DFT results

At the evGW0@r2SCAN level, C8H2Cl4O4 (C2/m) (at 4.5 GPa) shows a calculated E<sub>g</sub>^dir of 5.595 eV.